{"formula": "α-cristobalite SiO2(101) slab with single (Q3) silanols at a coverage of 4.9 nm⁻²", "case": "surface O atom (bonded to Si, and to Hf of the adsorbate; 0.4 Å below the adsorbate-free surface's top heavy atom) beside the adsorbed product of the step Hf-O-H* + SiMe3(NMe2) → Hf-O-SiMe3* + HNMe2 (earlier: HfCl4 binds at O-H and loses Cl as HCl, then H2O replaces the grafted group's Cl with OH, releasing HCl (three times)), coverage 0.61 per nm²", "xc": "HSE06 ΔSCF on r2SCAN+rVV10 geometries", "remark": "its lab check passed, but had no case like this; the product may have lower forms", "core-level O 1s binding energy (from the vacuum level of the adsorbate-free surface, calibrated to one measured line) [eV]": 537.09, "core-level O 1s binding-energy shift (relative to the substrate's own line) [eV]": -0.86}
{"formula": "hydroxylated monoclinic HfO2(-111), with 2.3 terminal OH and 2.3 bridging OH per nm²", "case": "surface O atom (bonded to 2 Hf, and to C of the adsorbate; 0.6 Å below the adsorbate-free surface's top heavy atom) beside intact adsorbed hexafluorobutadiene, coverage 0.76 per nm²", "xc": "HSE06 ΔSCF on r2SCAN+rVV10 geometries", "remark": "its lab check passed, but had no case like this; a bond of the surface opens", "core-level O 1s binding energy (from the vacuum level of the adsorbate-free surface, calibrated to one measured line) [eV]": 536.95, "core-level O 1s binding-energy shift (relative to the substrate's own line) [eV]": 1.76}
{"formula": "amorphous Al2O3 with 7.2 OH groups/nm²", "case": "surface O atom (bonded to 3 Al, and to Hf of the adsorbate; 1.7 Å below the adsorbate-free surface's top heavy atom) beside intact adsorbed HfI4, coverage 0.90 per nm²", "xc": "HSE06 ΔSCF on r2SCAN+rVV10 geometries", "remark": "its lab check passed, but had no case like this; one small patch, and a learned potential made the glass; the surface is metastable, as it has a lower form; a bond of the surface opens", "core-level O 1s binding energy (from the vacuum level of the adsorbate-free surface, calibrated to one measured line) [eV]": 535.88, "core-level O 1s binding-energy shift (relative to the substrate's own line) [eV]": -0.11}